DFT results

According to r²SCAN+SOC, ordered ZrS0.5SeTe0.5 in P3m1 has an electronic DOS in a window of about ±0.2 eV centered on the Fermi energy of 0.154 states/eV per atom.
According to PBEsol, MoNbS2Se2 in P-6m2 (on the lattice of MoVS2Se2) has an electronic DOS in a window of about ±0.2 eV centered on the Fermi energy of 0.559 states/eV per atom.